First-principles data

Crystal, Space group, Case, Theory, Remark, Ionization potential (IP) [eV], experimental value
InGaPAs, Pm, "(010) surface, 18.3 Å film", PBEsol, -, 5.01, -
WSeS, C2/m, "nanosheet, layer number N = 1", PBE0@PBE, -, 5.92, -
BeCdSSe, R3m, "(11-20) surface plane, 7.7-Å-thick slab", PBEsol, -, 6.05, -
alpha-SnS, Pnma, "sheet, 2 layers", r2SCAN, -, 4.51, "SnS (Pnma): ionisation energy = 4.71 eV (single crystal, 300 K, XPS)"
ZrPtS2Se2, Pm, "nanosheet, 2-layer slab", rev-vdW-DF2, doubtful, 6.03, -
CaMg2Sb2, -, "(0001) thin film, thickness of about 8 Å, with substitution of the outermost Mg by Zn", HSE06@PBE, -, 5.37, -
Cd2P3Cl, C2/c, "(001) surface plane, 11.3-Å-thick slab", PBEsol, -, 5.17, -
CoP2, P2_1/c, "(010) surface plane, 5.5-Å-thick slab", PW91, -, 5.20, -
CuPt-ordered In2AsSb, -, "(11-20) surface plane, 6.7-Å-thick slab", r2SCAN, -, 4.92, -
MgScGaO4, R3m, "(11-20) surface, 6.6 Å film", r2SCAN, -, 6.10, -
Au2S3, Fdd2, "(010) surface plane, 3.6-Å-thick slab", PBE, -, 5.75, -
ferroelectric LiNbO3, R3c, "(11-20) surface plane, 5.1-Å-thick slab", PBE, -, 6.40, -
B3Sb2As, Imm2, "(100) surface plane, 3.6-Å-thick slab", optB86b-vdW, -, 5.15, -
MoSeTe, P3m1, "nanosheet, layer number N = 1", LDA, doubtful, 5.75, -
SiGe, C2/c, "(001) surface plane, hydrogen-terminated film, 9.6 Å thick", r2SCAN+rVV10, -, 4.50, -
BN, Fmm2, "nanosheet, 2-layer slab", HSE03, -, 6.41, -